Calculated properties

1. ruthenium trioxide (P6_322, #182), (0001) surface plane, terminated by half a plane of O over Ru: DFT (r2SCAN) surface energy γ 0.60 J m-2
2. palladium iodate (Pbca, #61), Li at an interstitial site, in equilibrium with the phases into which the crystal would decompose: r2SCAN+rVV10 with HSE06 band edges (remark: further charges may be stable) formation energy at the VBM for charge state +1 0.42 eV, formation energy at the VBM for charge state 0 2.53 eV
3. copper indium gallium oxide (Cu2InGaO4) (P-3m1, #164), In-on-Cu antisite defect, in the growth that favours it most: r2SCAN with HSE06 band edges (remark: further charges may be stable) defect formation energy E^f for a mid-gap Fermi level 2.45 eV
4. strontium gallate (P2_1, #4), vanadium-on-Ga substitution, site 2a at 0.22 0.67 0.72: r2SCAN with HSE06 band edges (remark: further charges may be stable) unpaired-electron count n_unp at a net charge of +2 0.00, unpaired-electron count n_unp at a net charge of +1 1, unpaired-electron count n_unp at a net charge of 0 2
5. Ca2Ba3Si2N6 (C2/c, #15), neutral N vacancy defect, site 8f at 0.17 0.1 0.66, N-rich: DFT (r2SCAN) unrelaxed E_form 3.67 eV, change in total magnetic moment 1 μ_B
6. β-potassium carbonate (C2/c, #15), O vacancy defect, site 8f at 0.17 0.4 0.69: r2SCAN with HSE06 band edges (remark: further charges may be stable) (2+/1+) double donor level above the valence band 0.99 eV, (2+/1+) double donor level below the conduction band 4.80 eV, (1+/0) donor level above the valence band 2.28 eV, (1+/0) donor level below the conduction band 3.51 eV
7. MgZn7Se8 (F-43m), Ti on Mg's site: r2SCAN with HSE06 band edges (remark: further charges may be stable) unpaired-electron count n_unp at a net charge of +2 0.00, unpaired-electron count n_unp at a net charge of +1 1, unpaired-electron count n_unp at a net charge of 0 2
8. V4As3 (C2/m), (001) surface, ending in V over As: DFT (r2SCAN) work function φ 3.63 eV